Simulation summary

compound	space group	method	shear modulus [GPa]	Young's modulus [GPa]
TaNb₈	I4/mmm	r²SCAN	31	87
K₂NaBP₂	C2/m	r²SCAN	10	25
Tm₂Te₅	Cmcm	r2SCAN+D4	25	63
Mg₄V₂O₉	P-3c1	r2SCAN+U	74	194
Zn₂GeSiN₄	P2₁	r2SCAN+rVV10	114	288
Nb3Mo3Al2	R32	r²SCAN	91	238
Pd₄Te	Fdd2	r²SCAN	21	60
CaPd₃Sb₂	C2/m	r²SCAN	29	79
Pt₅Cu	C2/m	r²SCAN	71	195
Pt7Ge	Fm-3m	PBEsol	56	156
BaGeTeO₆	P-6c2	r2SCAN+rVV10	49	127
Fe₁₂Rh	R-3	r²SCAN	65	174